DFT results

Q: What does rSCAN give for Al4SSe3 (space group P3m1, No. 156)?
A: The theoretical smallest valence-to-conduction band gap at the same k-point is 2.753 eV.